Calculated properties

InSr4Si3 [Pmm2] | N12 | calculated E_g 0.0 eV
Sr2Mg2SiSn [P21/m] | PBEsol | calculated E_g 0.0 eV
Sn2ZrS6 [P-31c] | HSE06+D3(BJ) | calculated E_g 1.4 eV
ordered Ta0.25Nb0.75Fe2 [R3m], spins ferromagnetic | HSE06 | calculated E_g 0.0 eV
In3LiAs2S2 [P-4m2] | r2SCAN | calculated E_g 0.8 eV
AlNiTlF6 [P312], +3.6% biaxial strain in the (0001) plane, other dimensions held | GW (G0W0 from r2SCAN) (remark: doubtful: the step to a band edge, which was taken from another method's bands, may not hold here) | calculated E_g 7.8 eV
thortveitite-type indium disilicate, -4.5% biaxial strain in the (010) plane | r2SCAN | calculated E_g 3.6 eV
Al3Ni3RuTi [Amm2], +0.8% uniaxial strain along [100] | r2SCAN | calculated E_g 0.0 eV
α-Ga4GeO8, +1.5% uniaxial strain along [010] | r2SCAN | calculated E_g 2.9 eV
NiCo2Ru [Cm] | PBEsol | calculated E_g 0.0 eV
cadmium zirconate [Pnma], at 20 GPa | optB88-vdW | calculated E_g 3.1 eV
C9H8BrNO2 [P-1] | PBEsol | calculated E_g 2.0 eV